According to DFT (LDA), As₇Mg₂NaSi₄ [P2₁, #4] has a bulk modulus of 59 GPa.

According to r2SCAN+D4, BiAuTe₃ (bismuth gold telluride) [R3m, #160] has a bulk modulus of 59 GPa.